* CdMgS4Zn2 in I-4: r²SCAN+rVV10 bulk modulus B 71 GPa
* GaNO2Zn2 in Cmc21: r²SCAN+rVV10 bulk modulus B 164 GPa